formula, space group, case, functional, PBEsol decomposition energy ΔE_decomp (compound minus competing-phase mixture) [meV atom⁻¹]
Al3Ta5C, #193, compare: mixture, PBEsol against the same mixture relaxed again, 41
GaCo4Y4, #12, compare: mixture, PBEsol against the same mixture relaxed again, -21
Nb2Cu3O8, #2, compare: mixture, PBEsol against the same mixture relaxed again, 65
CaPdSi, P21/c, compare: mixture, PBEsol against the same mixture relaxed again, 2
Sc5Se6, #12, compare: mixture, PBEsol against the same mixture relaxed again, -23
V2TaC, #63, compare: mixture, PBEsol against the same mixture relaxed again, 40